Simulation summary

According to DFT-r2SCAN, tetragonal CaLaSe2 (P4/mmm, #123) (+1.5% (001) biaxial strain) has a DOS within ~0.2 eV of EF of 0.366 states/eV per atom, a mean magnitude of the group velocity on the Fermi surface of 6.722 10⁵ m/s, a strain energy of 6.083 meV atom⁻¹ and an average in-plane stress (tensile positive) of 2.251 GPa.

At the DFT (LDA) level, tetragonal BaLuCuNiO5 (P4mm, #99) shows a DOS within ~0.2 eV of EF of 0.391 states/eV per atom.

According to DFT-r2SCAN, trigonal BaRhSeO6 (P312, #149) has a DOS within ~0.2 eV of EF of 0.458 states/eV per atom, a spin polarisation in the vicinity of the Fermi level of -99.39 % and a largest single-site spin moment (m_max) of 0.550 μB.

At the mBEEF level, tetragonal EuSrTi2O6 (I-42m, #121) shows a DOS within ~0.2 eV of EF of 1.046 states/eV per atom, a spin polarisation in the vicinity of the Fermi level of 96.25 % and a largest single-site spin moment (m_max) of 6.604 μB.